r²SCAN on HSE06 geometries predicts that Zn at the Y position in cubic Y2O3 (charge +2, spin 3/2, on the Y site with 6 O at a mean 2.28 Å, about C3 symmetry, nucleus: Y with 6 O at 2.21 to 2.36 Å, 2.31 Å from the atom with the most spin, mean of 3 alike) (remark: a lower, rearranged state exists; the ground state is unsure; the isotropic part lacks core polarization) has an isotropic ⁸⁹Y hyperfine coupling a of 2.32 MHz and an axial ⁸⁹Y hyperfine coupling b (A∥ = a + 2b) of -0.07 MHz.